Simulation summary

formula & symmetry & theory & result \\
\hline
In4Sb2S9 & P-3c1 & r2SCAN & field gradient Vzz (Sb) 0.57 ×10²¹ V/m²; field gradient's asymmetry (Sb) 0.00; quadrupole coupling size (Sb) 7.43 MHz; highest NQR line (Sb) 2.23 MHz \\
GeSi$_{64}$ & P-43m & r2SCAN & field gradient Vzz (Ge) 0.00 ×10²¹ V/m² \\
TiVIr2 & P4/mmm & r2SCAN & field gradient Vzz (Ti) -0.66 ×10²¹ V/m²; field gradient's asymmetry (Ti) 0.17; quadrupole coupling size (Ti) 3.91 MHz; highest NQR line (Ti) 0.836 MHz; field gradient Vzz (V) 2.05 ×10²¹ V/m²; field gradient's asymmetry (V) 0.41 \\
NbGa$_{2}$Al & I-4m2 & r2SCAN & field gradient Vzz (Nb) -7.89 ×10²¹ V/m²; field gradient's asymmetry (Nb) 0.00; quadrupole coupling size (Nb) 61.1 MHz; highest NQR line (Nb) 10.2 MHz; field gradient Vzz (Al) -1.17 ×10²¹ V/m²; field gradient's asymmetry (Al) 0.00 \\
CaScIn & P6$_{3}$/mmc & r2SCAN & field gradient Vzz (Ca) -0.40 ×10²¹ V/m²; field gradient's asymmetry (Ca) 0.00; quadrupole coupling size (Ca) 0.399 MHz; highest NQR line (Ca) 0.086 MHz; field gradient Vzz (Sc) 1.28 ×10²¹ V/m²; field gradient's asymmetry (Sc) 0.00 \\
MgP$_{3}$O$_{9}$ & Cc & r2SCAN & field gradient Vzz (Mg) 0.65 ×10²¹ V/m²; field gradient's asymmetry (Mg) 0.97; quadrupole coupling size (Mg) 3.11 MHz; highest NQR line (Mg) 0.826 MHz \\
CsPdPaSe$_{3}$ & P2$_{1}$/m & r2SCAN+rVV10 & field gradient Vzz (Cs) -6.63 ×10²¹ V/m²; field gradient's asymmetry (Cs) 0.64; quadrupole coupling size (Cs) 0.550 MHz; highest NQR line (Cs) 0.113 MHz \\
CuFeAlSe$_{4}$ & P4$_{1}$22 & r2SCAN & field gradient Vzz (Cu) 1.12 ×10²¹ V/m²; field gradient's asymmetry (Cu) 0.71; quadrupole coupling size (Cu) 5.96 MHz; highest NQR line (Cu) 3.22 MHz; field gradient Vzz (Fe) 12.2 ×10²¹ V/m²; field gradient's asymmetry (Fe) 0.64 \\
Cr$_{2}$Pt$_{5}$Al & Pbam & r2SCAN & field gradient Vzz (Cr) 0.40 ×10²¹ V/m²; field gradient's asymmetry (Cr) 0.04; quadrupole coupling size (Cr) 1.46 MHz; highest NQR line (Cr) 0.728 MHz; field gradient Vzz (Al) 1.38 ×10²¹ V/m²; field gradient's asymmetry (Al) 0.10 \\
Y$_{2}$Ni$_{3}$PtGe$_{4}$ & P-4m2 & r2SCAN & field gradient Vzz (Y) 1.75 ×10²¹ V/m²; field gradient's asymmetry (Y) 0.16 \\
La$_{2}$FeCoSi$_{2}$ & P-4m2 & r2SCAN & field gradient Vzz (La) 2.95 ×10²¹ V/m²; field gradient's asymmetry (La) 0.48; quadrupole coupling size (La) 14.7 MHz; highest NQR line (La) 3.08 MHz; field gradient Vzz (Fe) -2.68 ×10²¹ V/m²; field gradient's asymmetry (Fe) 0.00 \\
RbTlCuI3 & Cmcm & r2SCAN+rVV10 & field gradient Vzz (Rb) -0.56 ×10²¹ V/m²; field gradient's asymmetry (Rb) 0.54; quadrupole coupling size (Rb) 1.82 MHz; highest NQR line (Rb) 0.952 MHz; field gradient Vzz (Tl) -5.10 ×10²¹ V/m²; field gradient's asymmetry (Tl) 0.39 \\
Ba$_{2}$CaMoO$_{6}$ & C2/m & r2SCAN & field gradient Vzz (Ba) -2.07 ×10²¹ V/m²; field gradient's asymmetry (Ba) 0.68; quadrupole coupling size (Ba) 11.8 MHz; highest NQR line (Ba) 6.35 MHz; field gradient Vzz (Ca) 0.25 ×10²¹ V/m²; field gradient's asymmetry (Ca) 0.91 \\
CuPtSbS$_{3}$ & P2$_{1}$2$_{1}$2$_{1}$ & r2SCAN & field gradient Vzz (Cu) 1.84 ×10²¹ V/m²; field gradient's asymmetry (Cu) 0.37; quadrupole coupling size (Cu) 9.80 MHz; highest NQR line (Cu) 5.01 MHz; field gradient Vzz (Sb) -21.3 ×10²¹ V/m²; field gradient's asymmetry (Sb) 0.51 \\
EuCdBi$_{2}$ & I4/mmm & r2SCAN+rVV10 & field gradient Vzz (Eu) 2.74 ×10²¹ V/m²; field gradient's asymmetry (Eu) 0.00; quadrupole coupling size (Eu) 59.8 MHz; highest NQR line (Eu) 17.9 MHz; field gradient Vzz (Cd) -2.47 ×10²¹ V/m²; field gradient's asymmetry (Cd) 0.00 \\
CsK$_{2}$CdBr$_{5}$ & I4/mcm & r2SCAN+rVV10 & field gradient Vzz (Cs) -3.67 ×10²¹ V/m²; field gradient's asymmetry (Cs) 0.00; quadrupole coupling size (Cs) 0.304 MHz; highest NQR line (Cs) 0.065 MHz; field gradient Vzz (K) -1.41 ×10²¹ V/m²; field gradient's asymmetry (K) 0.02 \\